| compound | space group | system | theory | maximum atom-resolved spin moment [Bohr magnetons] |
|---|---|---|---|---|
| MnZrO₃ | #161 | +1.5% biaxial strain in the (0001) plane | DFT (LDA) | 4.199 |